First-principles data

When H4Si2C2OF2 (Imm2) is calculated with r2SCAN+rVV10, the volume is 11 Å³ per atom. When MgMoO3 (P-1) is calculated with r2SCAN+U, the volume is 11 Å³ per atom.